Task: estimate the r2SCAN result for AgAs2BaLi [I-4m2, No. 119].
Answer: colour parameter L* 70, CIELAB a* -3, CIELAB b* 6 and C*ab 7